Simulation summary

We ran r2SCAN meta-GGA on As3Ga3Ti10 [P-62m, hexagonal] and found that its mean atoms-in-molecules (AIM) charge on Ti is 1.07 e, its mean atoms-in-molecules (AIM) charge on Ga is -1.72 e and its mean atoms-in-molecules (AIM) charge on As is -1.86 e.

We ran r²SCAN+rVV10 on RbLiHgSe2 [I-4m2] and found that its mean atoms-in-molecules (AIM) charge on Rb is 0.82 e, its mean atoms-in-molecules (AIM) charge on Li is 0.89 e, its mean atoms-in-molecules (AIM) charge on Hg is 0.22 e and its mean atoms-in-molecules (AIM) charge on Se is -0.96 e.

When Mg2Ag3Au3 [Immm] is calculated with r2SCAN meta-GGA, the mean atoms-in-molecules (AIM) charge on Mg is 1.61 e, the mean atoms-in-molecules (AIM) charge on Ag is -0.21 e and the mean atoms-in-molecules (AIM) charge on Au is -0.87 e.

When NiRh5V2 [I4/mmm, tetragonal] is calculated with r2SCAN meta-GGA, the mean atoms-in-molecules (AIM) charge on V is 1.27 e, the mean atoms-in-molecules (AIM) charge on Ni is -0.09 e and the mean atoms-in-molecules (AIM) charge on Rh is -0.49 e.

We ran r2SCAN meta-GGA on Cu2MgPd6 [P42/mnm, tetragonal] and found that its mean atoms-in-molecules (AIM) charge on Mg is 1.61 e, its mean atoms-in-molecules (AIM) charge on Pd is -0.32 e and its mean atoms-in-molecules (AIM) charge on Cu is 0.16 e.

When Bi2PPd3 [Cmcm, orthorhombic] is calculated with r2SCAN meta-GGA, the mean atoms-in-molecules (AIM) charge on Pd is -0.28 e, the mean atoms-in-molecules (AIM) charge on Bi is 0.41 e and the mean atoms-in-molecules (AIM) charge on P is 0.02 e.

When CaGaIrSn [Amm2, orthorhombic] is calculated with r2SCAN meta-GGA, the mean atoms-in-molecules (AIM) charge on Ca is 1.39 e, the mean atoms-in-molecules (AIM) charge on Ir is -1.62 e, the mean atoms-in-molecules (AIM) charge on Ga is 0.17 e and the mean atoms-in-molecules (AIM) charge on Sn is 0.06 e.

We ran r²SCAN+U on Ba2CuMoO6 [I4/mmm, tetragonal] and found that its mean atoms-in-molecules (AIM) charge on Ba is 1.61 e, its mean atoms-in-molecules (AIM) charge on Cu is 1.26 e, its mean atoms-in-molecules (AIM) charge on Mo is 2.86 e and its mean atoms-in-molecules (AIM) charge on O is -1.22 e.

We ran r2SCAN meta-GGA on Bi2Ti5 [C2/m, monoclinic] and found that its mean atoms-in-molecules (AIM) charge on Ti is 0.53 e and its mean atoms-in-molecules (AIM) charge on Bi is -1.34 e.

When CoMg14MnO16 [P4/mmm, tetragonal] is calculated with r²SCAN+U, the mean atoms-in-molecules (AIM) charge on Mg is 1.74 e, the mean atoms-in-molecules (AIM) charge on Co is 1.32 e, the mean atoms-in-molecules (AIM) charge on Mn is 1.46 e and the mean atoms-in-molecules (AIM) charge on O is -1.70 e.

When PdZn2Zr [P21/m, monoclinic] is calculated with r2SCAN meta-GGA, the mean atoms-in-molecules (AIM) charge on Zr is 1.56 e, the mean atoms-in-molecules (AIM) charge on Pd is -1.20 e and the mean atoms-in-molecules (AIM) charge on Zn is -0.18 e.

When Ni8Al [I4/mmm] is calculated with r2SCAN meta-GGA, the mean atoms-in-molecules (AIM) charge on Ni is -0.26 e and the mean atoms-in-molecules (AIM) charge on Al is 2.10 e.

When Au2InSb [Pm, monoclinic] is calculated with r2SCAN meta-GGA, the mean atoms-in-molecules (AIM) charge on Au is -0.64 e, the mean atoms-in-molecules (AIM) charge on In is 0.77 e and the mean atoms-in-molecules (AIM) charge on Sb is 0.51 e.

When vanadium disulfide [C2/m, monoclinic] is calculated with r²SCAN+rVV10, the mean atoms-in-molecules (AIM) charge on V is 1.58 e and the mean atoms-in-molecules (AIM) charge on S is -0.79 e.

When Ca2CoO4 [P21/c, monoclinic] is calculated with r²SCAN+U, the mean atoms-in-molecules (AIM) charge on Ca is 1.60 e, the mean atoms-in-molecules (AIM) charge on Co is 1.68 e and the mean atoms-in-molecules (AIM) charge on O is -1.22 e.

We ran r2SCAN meta-GGA on Cl8Li3Na5 [R-3m, rhombohedral] and found that its mean atoms-in-molecules (AIM) charge on Na is 0.88 e, its mean atoms-in-molecules (AIM) charge on Li is 0.92 e and its mean atoms-in-molecules (AIM) charge on Cl is -0.89 e.